Computed values

bare (10-10) surface of wurtzite ZnO, recoil ejection of Zn from the surface, 14.72 eV primary knock-on atom Zn, 0.84 Å deeper than the outermost atom, 4 Zn–O bonds to the slab, directed along the normal toward vacuum, 1.34 nm² cell, 0 K, one simulation / r2SCAN molecular dynamics / net upward shift of the zinc atom 67.01 fs into the trajectory 3.56 Å / net upward shift of the zinc atom 79.61 fs into the trajectory 4.00 Å / net upward shift of the zinc atom 97.02 fs into the trajectory 4.50 Å / net upward shift of the zinc atom 118.01 fs into the trajectory 5.02 Å / net upward shift of the zinc atom 140.33 fs into the trajectory 5.54 Å / net upward shift of the zinc atom 161.32 fs into the trajectory 6.02 Å